First-principles data

We ran r2SCAN+rVV10 (on a learned potential's structures, which DFT didn't relax again where its forces were small, with any size correction from that potential's own relaxations) on Li2MgCl4 (Fd-3m, No. 227) (ion: Mg, by: vacancy, directions: 1) and found that its Em(V_Mg) along the lowest-barrier path is 0.50 eV.